(111)-oriented CoSi2 with a bare surface ending in the atomic planes Si, Co, Si, Cl atom (bonded to Zr; one of 2 alike) of intact adsorbed ZrCl4, adsorbate coverage of 0.91 per nm² by r2SCAN on r2SCAN+rVV10 geometries (remark: at best metastable, as a reacted form is lower) -> ground-state Bader charge of Cl -0.61 e, final-state Bader charge of Cl, including the core-hole charge 0.03 e, screening electrons gained by the adsorbate with the core hole (Bader count, which overstates charge transfer) 0.60, max–min spread in initial-state Cl 2p3/2 chemical shifts among like atoms 0.35 eV
Cu2O (copper oxide) (Pn-3m), vacancy–chlorine complex (Vac_O–Cl_O), charge -1, atom: Cl with 5 Cu at 2.15 to 2.72 Å, part of the defect by r2SCAN -> ground-state Bader charge of Cl -0.65 e
bare Cu(111), Cl atom (bonded to Sb, and to Cu of the surface; one of 2 alike) of intact adsorbed SbCl3, coverage 1.14 per nm² by r2SCAN on r2SCAN+rVV10 geometries (remark: at best metastable, as a reacted form is lower) -> ground-state Bader charge of Cl -0.54 e, final-state Bader charge of Cl, including the core-hole charge -0.02 e, screening electrons gained by the adsorbate with the core hole (Bader count, which overstates charge transfer) 0.72
Ru(0001), with a quarter layer of O in hcp hollows (2×2), Cl atom (bonded to B) of intact adsorbed BCl3, coverage 0.99 per nm² by r2SCAN on r2SCAN+rVV10 geometries (remark: at best metastable, as a reacted form is lower) -> ground-state Bader charge of Cl -0.70 e, final-state Bader charge of Cl, including the core-hole charge -0.02 e, screening electrons gained by the adsorbate with the core hole (Bader count, which overstates charge transfer) 0.58
(2×1)-reconstructed Si(100) surface with one Si–OH and one Si–H per dimer, all Si–OH on the same side of the row, Cl atom (bonded to Si of the surface; one of 2 alike) of reacted Cl2 (split into 2 × Cl (on Si)), adsorbate coverage of 0.85 per nm² by r2SCAN on r2SCAN+rVV10 geometries (remark: other products may be lower) -> ground-state Bader charge of Cl -0.77 e, final-state Bader charge of Cl, including the core-hole charge -0.03 e, screening electrons gained by the adsorbate with the core hole (Bader count, which overstates charge transfer) 0.24
bare, unpassivated NiSi(010) (space group No. 62, Pnma setting, b shortest), Cl atom (bonded to Si of the surface) of reacted SiHCl3 (split into Cl2HSi (on Ni and Si) and Cl (on Si)), adsorbate coverage of 0.89 per nm² by r2SCAN on r2SCAN+rVV10 geometries (remark: the thin slab distorts; the surface is metastable, as it has a lower form; other products may be lower) -> ground-state Bader charge of Cl -0.76 e, final-state Bader charge of Cl, including the core-hole charge -0.09 e, screening electrons gained by the adsorbate with the core hole (Bader count, which overstates charge transfer) 0.44
OH-terminated amorphous InGaZnO4 (6.9 OH nm⁻²), Cl atom (bonded to Ti; accepting an H bond from O; one of 3 alike) of intact adsorbed TiCl4, adsorbate coverage of 0.86 per nm² by r2SCAN on r2SCAN+rVV10 geometries (remark: one small patch, and a learned potential made the glass; the surface is metastable, as it has a lower form; a bond of the surface opens) -> ground-state Bader charge of Cl -0.60 e, final-state Bader charge of Cl, including the core-hole charge 0.08 e, screening electrons gained by the adsorbate with the core hole (Bader count, which overstates charge transfer) 0.22, max–min spread in initial-state Cl 2p3/2 chemical shifts among like atoms 0.06 eV
hydroxylated hexagonal La2O3(0001), with 10.0 OH per nm², Cl atom (in Cl3Hf; bonded to Hf) of the adsorbed product of the step O-H* + HfCl4 → O-HfCl3* + HCl, coverage 0.83 per nm² by r2SCAN on r2SCAN+rVV10 geometries (remark: one of several forms of this termination; the surface is metastable, as it has a lower form; the product may have lower forms; a little less sure, as it converged slowly) -> final-state Bader charge of Cl, including the core-hole charge 0.06 e, screening electrons gained by the adsorbate with the core hole (Bader count, which overstates charge transfer) 0.21
uncovered (0001) face of cobalt, Cl atom (bonded to 3 Co of the surface) of the adsorbed product of the step HfCl4 → HfCl3* + Cl*, adsorbate coverage of 1.19 per nm² by r2SCAN on r2SCAN+rVV10 geometries (remark: the product may have lower forms) -> ground-state Bader charge of Cl -0.55 e, final-state Bader charge of Cl, including the core-hole charge -0.04 e, screening electrons gained by the adsorbate with the core hole (Bader count, which overstates charge transfer) 0.58
hydroxylated m-ZrO2(-111) slab with 4.5 bridge-bonded OH per nm² of surface, Cl atom (in Cl2HHfO; bonded to Hf) of the adsorbed product of the step O-HfCl3* + H2O → O-HfCl2(OH)* + HCl (earlier: HfCl4 binds at O-H and loses Cl as HCl), adsorbate coverage of 0.75 per nm² by r2SCAN on r2SCAN+rVV10 geometries (remark: the product may have lower forms) -> ground-state Bader charge of Cl -0.68 e, final-state Bader charge of Cl, including the core-hole charge 0.09 e, screening electrons gained by the adsorbate with the core hole (Bader count, which overstates charge transfer) 0.23
bare TiN(100), Cl atom (bonded to Mo, and to Ti of the surface; one of 2 alike) of intact adsorbed MoO2Cl2, coverage 0.86 per nm² by r2SCAN on r2SCAN+rVV10 geometries -> ground-state Bader charge of Cl -0.67 e, final-state Bader charge of Cl, including the core-hole charge -0.04 e, screening electrons gained by the adsorbate with the core hole (Bader count, which overstates charge transfer) 0.61
uncovered (111) face of iridium, Cl atom (in ClP; bonded to P) of reacted PCl3 (split into ClP (on Ir) and 2 × Cl (on Ir)), adsorbate coverage of 0.98 per nm² by r2SCAN on r2SCAN+rVV10 geometries (remark: other products may be lower) -> ground-state Bader charge of Cl -0.52 e, final-state Bader charge of Cl, including the core-hole charge 0.02 e, screening electrons gained by the adsorbate with the core hole (Bader count, which overstates charge transfer) 0.86
fluorinated monoclinic HfO2(001), with 7.6 bridging F per nm², Cl atom (bonded to Hf, and to Hf of the surface; one of 2 alike) of intact adsorbed HfCl4, coverage 0.95 per nm² by r2SCAN on r2SCAN+rVV10 geometries (remark: one of several forms of this termination; the surface is metastable, as it has a lower form) -> ground-state Bader charge of Cl -0.62 e, final-state Bader charge of Cl, including the core-hole charge 0.07 e, screening electrons gained by the adsorbate with the core hole (Bader count, which overstates charge transfer) 0.18
hydroxylated α-Al2O3(0001) (15.3 bridging OH/nm²), Cl atom (bonded to Si; accepting 2 H bonds from O; one of 2 alike) of intact adsorbed Si2Cl6, adsorbate coverage of 0.73 per nm² by r2SCAN on r2SCAN+rVV10 geometries (remark: partly dissociated, with a bond stretched by over 18%; a bond of the surface opens) -> ground-state Bader charge of Cl -0.70 e, final-state Bader charge of Cl, including the core-hole charge 0.01 e, screening electrons gained by the adsorbate with the core hole (Bader count, which overstates charge transfer) 0.15, max–min spread in initial-state Cl 2p3/2 chemical shifts among like atoms 0.30 eV
OH-terminated amorphous SiO2 (4.1 OH nm⁻²), Cl atom (in Cl2Hf; bonded to Hf; one of 2 alike) of the adsorbed product of the step O-H* + O-HfCl3* → (O)2HfCl2* + HCl (earlier: HfCl4 binds at O-H and loses Cl as HCl), adsorbate coverage of 0.69 per nm² by r2SCAN on r2SCAN+rVV10 geometries (remark: one small patch, and a learned potential made the glass; the surface is metastable, as it has a lower form; the product may have lower forms) -> ground-state Bader charge of Cl -0.62 e, final-state Bader charge of Cl, including the core-hole charge 0.12 e, screening electrons gained by the adsorbate with the core hole (Bader count, which overstates charge transfer) 0.19, max–min spread in initial-state Cl 2p3/2 chemical shifts among like atoms 0.14 eV
NiAl(110) (clean surface), Cl atom (bonded to Ta) of intact adsorbed TaCl5, adsorbate coverage of 1.08 per nm² by r2SCAN on r2SCAN+rVV10 geometries (remark: a charge-transfer final state, so the main line may lie higher) -> final-state Bader charge of Cl, including the core-hole charge 0.02 e, screening electrons gained by the adsorbate with the core hole (Bader count, which overstates charge transfer) 0.87
bare RuAl(110), Cl atom (bonded to Si, and to Ru of the surface; one of 2 alike) of intact adsorbed SiH2Cl2, coverage 1.00 per nm² by r2SCAN on r2SCAN+rVV10 geometries (remark: at best metastable, as a reacted form is lower) -> ground-state Bader charge of Cl -0.75 e, final-state Bader charge of Cl, including the core-hole charge -0.15 e, screening electrons gained by the adsorbate with the core hole (Bader count, which overstates charge transfer) 0.47
O(2×1)/Mo(110) with threefold-hollow adsorption at θ_O = 0.5, Cl atom (bonded to 3 Mo of the surface) of reacted HCl (split into Cl (on Mo) and H (on Mo)), adsorbate coverage of 0.89 per nm² by r2SCAN on r2SCAN+rVV10 geometries (remark: other products may be lower) -> ground-state Bader charge of Cl -0.53 e, final-state Bader charge of Cl, including the core-hole charge -0.03 e, screening electrons gained by the adsorbate with the core hole (Bader count, which overstates charge transfer) 0.50
bare W(110), Cl atom (bonded to 3 W of the surface) of reacted TaCl5 (split into Cl4Ta (on W) and Cl (on W)), coverage 0.88 per nm² by r2SCAN on r2SCAN+rVV10 geometries (remark: other products may be lower) -> ground-state Bader charge of Cl -0.62 e, final-state Bader charge of Cl, including the core-hole charge -0.11 e, screening electrons gained by the adsorbate with the core hole (Bader count, which overstates charge transfer) 0.56
Si0.5Ge0.5(100)-p(2×2) (clean, asymmetric-dimer model), Cl atom (in ClMoO2; bonded to Mo) of reacted MoO2Cl2 (split into ClMoO2 (on Ge and Si) and Cl (on Si)), adsorbate coverage of 0.82 per nm² by r2SCAN on r2SCAN+rVV10 geometries (remark: one random arrangement of the alloy; other products may be lower) -> ground-state Bader charge of Cl -0.47 e
(2×1)-reconstructed Ge(100) surface with one Ge–OH and one Ge–H per dimer, all Ge–OH on the same side of the row, Cl atom (no bond to the surface; accepting 2 H bonds from O) of reacted SiMe3Cl (split into C3H9Si (on O) and Cl (with no bond to the surface)), adsorbate coverage of 0.78 per nm² by r2SCAN on r2SCAN+rVV10 geometries (remark: other products may be lower) -> ground-state Bader charge of Cl -0.72 e, final-state Bader charge of Cl, including the core-hole charge 0.02 e, screening electrons gained by the adsorbate with the core hole (Bader count, which overstates charge transfer) 0.22
OH/H-terminated AlN(10-10) (one OH on each top-layer Al, one H on each top-layer N), Cl atom (in ClMoO2; bonded to Mo) of the adsorbed product of the step O-H* + MoO2Cl2 → O-MoO2Cl* + HCl, adsorbate coverage of 1.08 per nm² by r2SCAN on r2SCAN+rVV10 geometries (remark: the surface is metastable, as it has a lower form; the product may have lower forms) -> ground-state Bader charge of Cl -0.53 e, final-state Bader charge of Cl, including the core-hole charge 0.12 e, screening electrons gained by the adsorbate with the core hole (Bader count, which overstates charge transfer) 0.21
gaseous zinc dichloride (ZnCl2), Cl atom (bonded to Zn; one of 2 alike), in the isolated-molecule limit by r2SCAN on r2SCAN+rVV10 geometries -> ground-state Bader charge of Cl -0.53 e, final-state Bader charge of Cl, including the core-hole charge 0.17 e
NH2/NH-terminated a-Si3N4 (4.3 NH2 nm⁻², 4.3 NH nm⁻²), Cl atom (bonded to Si; Cl-Si 2.20 Å; one of 2 alike) of intact adsorbed Si2Cl6, adsorbate coverage of 0.86 per nm² by r2SCAN on r2SCAN+rVV10 geometries (remark: one small patch, and a learned potential made the glass; the surface is metastable, as it has a lower form) -> ground-state Bader charge of Cl -0.76 e, final-state Bader charge of Cl, including the core-hole charge -0.01 e, screening electrons gained by the adsorbate with the core hole (Bader count, which overstates charge transfer) 0.11, max–min spread in initial-state Cl 2p3/2 chemical shifts among like atoms 0.06 eV
InP(110) (clean surface), Cl atom (bonded to In of the surface) of the adsorbed product of the step MoO2Cl2 → MoO2Cl* + Cl*, adsorbate coverage of 0.68 per nm² by r2SCAN on r2SCAN+rVV10 geometries (remark: the product may have lower forms) -> ground-state Bader charge of Cl -0.62 e, final-state Bader charge of Cl, including the core-hole charge 0.06 e, screening electrons gained by the adsorbate with the core hole (Bader count, which overstates charge transfer) 0.24
one additional Cl atom incorporated in an amorphous Ru50Ta50 matrix, in one cell, at the highest saddle of the easiest endless path, with nearby atoms Ta 2.32, Ta 2.33, Ru 2.48, Ta 2.48, Ru 2.59, Ta 2.71 Å away by r2SCAN (remark: a learned potential made the glass) -> net Bader charge of the chlorine atom -0.89 e, approximate V̄_Cl per atom 17.0 Å^3, largest single-atom displacement in the host matrix (species: Ta) 0.90 angstrom
uncovered (111) face of rhodium, Cl atom (in Cl3Hf; bonded to Hf, and to Rh of the surface; one of 2 alike) of the adsorbed product of the step HfCl4 → HfCl3* + Cl*, adsorbate coverage of 1.01 per nm² by r2SCAN on r2SCAN+rVV10 geometries (remark: the product may have lower forms) -> ground-state Bader charge of Cl -0.56 e, final-state Bader charge of Cl, including the core-hole charge -0.02 e, screening electrons gained by the adsorbate with the core hole (Bader count, which overstates charge transfer) 0.61
an extra Cl atom in amorphous Ti37Al27C36, in one cell, at the most stable site, with nearby atoms Ti 2.45, Ti 2.48, Ti 2.57 Å away by r2SCAN (remark: a most stable site has a host atom moved to another place, and a lower one may have been missed; a learned potential made the glass) -> net Bader charge of the chlorine atom -0.90 e, approximate V̄_Cl per atom 17.3 Å^3, largest single-atom displacement in the host matrix (species: Al) 2.96 angstrom
PtAl2 (Fm-3m), Cl trapped at a vacancy of Pt, Cl next to 8 Al by r2SCAN -> Cl Bader charge -1.07 e, chlorine atomic volume V from Bader partitioning 25.9 Å^3